Computed values

| Formula | Case | Functional | Remark | Adsorption energy E_ads (negative = exothermic) [eV] |
|---|---|---|---|---|
| InMe3 adsorbed on amorphous SiO2 with 4.1 F per nm² | coverage 0.69 per nm², intact | r2SCAN+rVV10 | not checked against measurements; one small patch, and a learned potential made the glass; the surface is metastable, as it has a lower form | -0.60 |